First-principles data

tetragonal Pd4Ca2SbAs3 in P-4m2 by r²SCAN -> interband ε2 (0.5 eV) 82, interband ε2 (0.75 eV) 45, interband ε2 (1 eV) 33, interband ε2 (1.25 eV) 28, interband ε2 (1.5 eV) 16, interband ε2 (2 eV) 7.9
tetragonal Cu3RhSr2Ge4 in P-4m2 by r²SCAN -> interband ε2 (0.5 eV) 61, interband ε2 (0.75 eV) 38, interband ε2 (1 eV) 40, interband ε2 (1.25 eV) 30, interband ε2 (1.5 eV) 18, interband ε2 (2 eV) 10